Simulation summary

With hybrid DFT (HSE06), we obtain for AsSc5Te5 (1 0 0) (C2/m, #12) (t_film = 6.0 Å) a work function of 3.99 eV.
With hybrid DFT (HSE06), we obtain for FeRh4Si2 (10-11) (R-3m, #166) (t_film = 10.4 Å) a magnetization M of 0.70 μ_B/atom.
Calculations on neutral antisite Pd on the Y sublattice (Pd(Y)) (4-fold site) in Pd2Y3 (P4/mbm, #127) (simulation box of 30 atoms) with DFT (r2SCAN) yield an average outward displacement of the defect's nearest neighbors of 0.095 Å and a largest host-atom relaxation distance of 0.265 Å.
With r²SCAN+rVV10, we obtain for a neutral P interstitial in InAl3PAs3 (Pm) (32-atom cell, from the pure elements) (remark: doubtful: it includes the strain energy of another functional's geometry) a defect formation energy of 3.07 eV.
With DFT (r2SCAN), we obtain for a Li substitutional on Ga (Li(Ga)) in Ca3GaIr2 (R-3c, #167) (1-in-4 replacement) a near-Fermi-level density of states (DOS, window half-width ≈ 0.4 eV) of 0.464 states/eV per atom.
Calculations on a (110) slab of zirconium titanate (ZrTiO4) (~7 Å thick ({100} of the parent tetragonal lattice)) with BLYP yield an ionization energy of 7.36 eV.
Calculations on Pb substituting for Sn in Cd2SnO4 (Pbam) (1 in 4) with rVV10+U yield a calculated largest spacing between adjacent energy levels near the Fermi level of 0.298 eV and a calculated highest occupied to lowest unoccupied eigenvalue gap of 0.298 eV.
With r²SCAN+SOC, we obtain for the (110) surface of V4Pt5Au (P4/mmm) (3.8 Å film) a work function of 4.89 eV.
With mTASK, we obtain for neutral interstitial F (F(i)) in AlGa5N6 (C222, #21) (simulation box of 24 atoms) a calculated largest spacing between adjacent energy levels near the Fermi level of 3.129 eV and a calculated highest occupied to lowest unoccupied eigenvalue gap of 0.000 eV.
Calculations on GaO5SrTa (1 1 0) (C2/c, #15) (t_film = 10.4 Å) with WC (remark: doubtful: it includes the strain energy of another functional's geometry) yield a specific surface energy of 0.91 J m⁻².
Calculations on Al2BInP4 (Amm2, #38) with hybrid DFT (HSE06) yield a compression modulus of 90 GPa.
Calculations on Zr substituting for Zn in ZnO2 (Pa-3) (1 in 16) with DFT (r2SCAN) yield a total spin moment per cell of 2 μ_B and a highest spin moment of any atom of 0.178 μ_B.
With DFT (r2SCAN), we obtain for neutral interstitial Ne (Ne(i)) in HfInZr6 (P-6m2, #187) (24-site supercell, all Δμ = 0 relative to the elemental phases) a defect formation energy of 4.20 eV.
With DFT-PBEsol, we obtain for AgSbSn (F-43m, #216) a wavenumber of the lowest-lying optical phonon at the Brillouin zone centre (negative if imaginary) of 72.18 cm-1.
With DFT (r2SCAN), we obtain for the (100) surface of Mg2Pd3Zn4 (C2/m) (8.3 Å film) a work function of 3.82 eV.
Calculations on neutral interstitial F (F(i)) in Al3GaIn2Sb6 (P-4m2, #115) (simulation box of 24 atoms) with DFT-PBEsol yield a calculated largest spacing between adjacent energy levels near the Fermi level of 0.334 eV and a calculated highest occupied to lowest unoccupied eigenvalue gap of 0.000 eV.
When GaAs (F-43m) is measured, the band gap is 1.35 eV (direct). Calculations on zinc-blende GaAs (F-43m) with hybrid DFT (HSE06) yield a calculated largest spacing between adjacent energy levels near the Fermi level of 1.531 eV and a calculated highest occupied to lowest unoccupied eigenvalue gap of 1.531 eV.
With r²SCAN+SOC, we obtain for B3Ir (11-20) (P63/mmc, #194) (t_film = 5.8 Å) (remark: doubtful: it includes the strain energy of another functional's geometry) a specific surface energy of 1.93 J m⁻².
Calculations on Au2PRbSe4 (0 0 1) (I222, #23) (t_film = 13.1 Å) with DFT-PBEsol yield a specific surface energy of 0.14 J m⁻².
Calculations on VMnAl2 (F-43m) with DFT-PBEsol yield a formation energy from the elements of -0.26 eV/atom.
Calculations on a Mo substitutional on Al (Mo(Al)) in gahnite (zinc aluminate) (1-in-8 replacement) with r²SCAN+rVV10 yield a total spin moment per cell of 3 μ_B and a highest spin moment of any atom of 1.903 μ_B.
Calculations on Ag5Cu (P4/mmm) with DFT (r2SCAN) yield an a-axis length of 2.886 Å and a cell length c of 11.75 Å.
With DFT (LDA), we obtain for a Se substitutional on N (Se(N)) (site 3 of 3) in alpha-triphosphorus pentanitride (C2/c, #15) (1-in-30 replacement) a total spin moment per cell of 1 μ_B and a highest spin moment of any atom of 0.143 μ_B.
With DFT (r2SCAN), we obtain for Nb3Se4 (0001) (P63/m, #176) (t_film = 6.9 Å) a mean nearest-neighbour distance of 2.516 Å, a slab thickness between the outermost nuclei of 5.799 Å and a minimum interatomic distance of 2.427 Å.